With B2GP-PLYP-D3(BJ)//ωB97X-D3(BJ), we obtain for the gas-phase DEA reaction MoCl4 + e⁻ → MoCl3⁻ + Cl (remark: not checked against measurements) a thermochemical threshold at 0 K of 1.09 eV.